Calculated properties

PBE run on tetragonal ordered Zr0.5Hf0.5O2 [P-4m2, no. 115], (001)-plane biaxial strain: +1% finished: lattice strain Δd/d_0 of the (001) planes = -0.387 %